Cd1 In2 Se2 Te2 (C2) was studied in HSE06+D3, where its computed band gap equals 1.58 eV.

A (112)-oriented surface of Au1 Sc2 (Pnma) was studied in DFT-PBEsol, where its work function equals 3.64 eV.